Calculations on dissolved Rh in W2C (P-31m) (rich limits set by the pure elements or spontaneous vacancies, ignoring other compounds) with PBEsol on r²SCAN geometries (remark: the same calculation in r2SCAN missed its lab check) yield an activation energy for W-vacancy-mediated diffusion at equilibrium under W-rich conditions, referenced to the most stable site of 4.51 eV and an activation energy for W-vacancy-mediated diffusion at equilibrium under C-rich conditions, referenced to the most stable site of 4.41 eV.